First-principles data

When Co4Ir3 (P-1) is calculated with r²SCAN, the nearest-neighbour Co–Ir distance is 2.56 angstrom and the distance between nearest cobalt atoms is 2.57 angstrom. When Ga4Au4Ba (P42/nmc) is calculated with r²SCAN, the nearest-neighbour Au–Ga distance is 2.60 angstrom and the nearest-neighbour Ba–Au distance is 3.46 angstrom. We ran r²SCAN on Cs2Rh3O6 (C2/m) and found that its nearest-neighbour Rh–O distance is 2.05 angstrom and its nearest-neighbour Cs–O distance is 2.96 angstrom. We ran r²SCAN on AgPt2PdBa6 (R3) and found that its nearest-neighbour Ba–Pt distance is 3.16 angstrom, its nearest-neighbour Ba–Pd distance is 3.18 angstrom and its nearest-neighbour Ba–Ag distance is 3.36 angstrom. We ran r2SCAN+rVV10 on ordered Rb1.5Li0.5CuCl4 (C2/m) and found that its nearest-neighbour Cu–Cl distance is 2.16 angstrom, its nearest-neighbour Li–Cl distance is 2.54 angstrom and its nearest-neighbour Rb–Cl distance is 3.13 angstrom. When IrRbCs2Br6 (Fm-3m) is calculated with r2SCAN+rVV10, the nearest-neighbour Ir–Br distance is 2.49 angstrom, the nearest-neighbour Rb–Br distance is 3.14 angstrom and the nearest-neighbour Cs–Br distance is 4.00 angstrom. When Cs2LiScCl6 (Fm-3m) is calculated with r2SCAN+rVV10, the nearest-neighbour Sc–Cl distance is 2.49 angstrom, the nearest-neighbour Li–Cl distance is 2.60 angstrom and the nearest-neighbour Cs–Cl distance is 3.60 angstrom. We ran r²SCAN on BaSrAu2Ga2 (P-3m1) and found that its nearest-neighbour Au–Ga distance is 2.63 angstrom, its nearest-neighbour Sr–Au distance is 3.35 angstrom and its nearest-neighbour Ba–Ga distance is 3.54 angstrom.